{"compound": "gaseous AlH(NMe2)", "system": "name: (dimethylamido)hydridoaluminium", "method": "CCSD(T)//ωB97X-D3(BJ)", "remark": "not checked against measurements", "vertical ionization energy [eV]": 7.52, "first adiabatic ionization energy [eV]": 6.66, "vertical EA [eV]": 0.72, "adiabatic electron affinity [eV]": 1.10, "anion VDE [eV]": 1.36}
{"compound": "AlN (wurtzite), B content 20.8% of cation sites", "system": "stress-free, one quasi-random Al38B10N48 cell, uniform polarization reversal through the layered hexagonal structure", "method": "r²SCAN", "c-axis spontaneous polarization, half the polarization change on switching [μC/cm2]": 145.5}
{"compound": "SiCl₄ adspecies on the Si termination of tetragonal WSi₂(112)", "method": "rev-vdW-DF2", "maximum Cl-Si bond length within the adsorbate [Å]": 2.04}
{"compound": "Laves phase CsBi₂", "space_group": "Fd3̄m, no. 227", "system": "r2SCAN structure", "method": "PBEsol + Boltzmann transport with a constant relaxation time", "remark": "the same calculation in r2SCAN missed its lab check on Hall coefficients for a constant mean free path; without dispersion, so weakly bound layers or chains may lie too far apart", "ordinary RH (295 K, B → 0) [×10⁻¹⁰ m³/C]": -0.078}
{"compound": "gaseous Al(vinyl)Cl2", "system": "name: dichloro(vinyl)aluminium", "method": "ωB97M-V//ωB97X-D3(BJ)", "Al 3p character of the excess-electron orbital in the relaxed anion [%]": 38, "Al 3s character of the excess-electron orbital in the relaxed anion [%]": 28, "Cl 3p character of the excess-electron orbital in the relaxed anion [%]": 13, "C 2p character of the excess-electron orbital in the relaxed anion [%]": 8, "added-electron orbital character not attributable to occupied free-atom shells (geometry-optimized anion) [%]": 10, "RMS radius of the excess-electron orbital in the relaxed anion [Å]": 2.1}
{"compound": "low-density non-crystalline InGaZnO₄ (mass density 5.24 g/cm³)", "system": "H atom (neighbours In at 1.79 Å (which has 4 O), Zn at 2.22 Å (4 O), In at 2.27 Å (5 O); nearest O at 2.59 and 2.74 Å) at an O vacancy holding two H (charge +2; as one H on metal and a hydroxyl; the missing O was bonded to 2 In and 2 Zn; nearest metals In at 2.0 Å, In at 2.2 Å, Zn at 2.2 Å, Zn at 2.3 Å and Ga at 3.4 Å)", "method": "LAK on r2SCAN geometries", "remark": "such values missed their lab check, which had only other elements; a learned potential made the glass", "²H quadrupole coupling constant C_Q [MHz]": 0.052, "asymmetry ηQ of the quadrupole coupling tensor": 0.24}
{"compound": "amorphous indium gallium zinc oxide with an atomic ratio of In:Ga:Zn = 5:1:6", "system": "In atom (neighbours O at 2.04, 2.10, 2.13, 2.15 and 2.28 Å; nearest metal Zn at 2.91 Å; 2.52 Å from the defect) at interstitial H (charge 0; as H on metal; nearest metals Zn at 1.7 Å, In at 2.5 Å, Zn at 3.1 Å, In at 3.1 Å and In at 3.3 Å)", "method": "r²SCAN", "remark": "a learned potential made the glass; the structure isn't a minimum in HSE06; this method's Ga and In couplings were 30 to 70% too small in two measured radicals; the isotropic part lacks core polarization; this form is never the stable one in HSE06", "¹¹⁵In Fermi contact hyperfine coupling [MHz]": -97.0, "A_min(¹¹⁵In) (hyperfine principal value of smallest magnitude) [MHz]": -85.0, "intermediate-magnitude principal value of the ¹¹⁵In hyperfine tensor [MHz]": -102, "¹¹⁵In A-tensor principal value (largest by absolute value) [MHz]": -103}
{"compound": "the gas-phase reaction SeH(iBu) → Se + isobutane", "method": "ωB97M(2)//PBE0-D3(BJ)", "remark": "not checked against measurements", "reaction enthalpy change, ΔH_rxn (298 K) [kJ mol⁻¹]": 156.6}